Simulation summary

VRu3 in Pm-3m, (111) surface, 10.8 Å film; DFT-HSE06; DOS near EF (about ±0.2 eV): 0.839 states/eV per atom
HfIrCoAl in F-43m, (110) surface, 4.3 Å film; DFT-r2SCAN; DOS near EF (about ±0.2 eV): 0.487 states/eV per atom; spin polarisation near the Fermi level: -35.10 %; maximum site-projected spin moment: 1.120 μB
Ta₅Rh intermetallic in P4/mmm, (110) facet, 9.2-Å-thick slab; r2SCAN+D3(BJ)-ATM; DOS near EF (about ±0.2 eV): 0.935 states/eV per atom
FeRhPdZn intermetallic in F4̄3m, (110) facet, 4.2-Å-thick slab; HISS; DOS near EF (about ±0.2 eV): 0.259 states/eV per atom; spin polarisation near the Fermi level: -10.61 %; maximum site-projected spin moment: 3.638 μB